Computed values

HSE run on CaLa2Zn (Immm, #71), neutral La-on-Zn antisite defect, vs. pure elements, 36 atoms/cell (remark: doubtful: it includes the strain energy of another functional's geometry) finished: formation enthalpy = 1.65 eV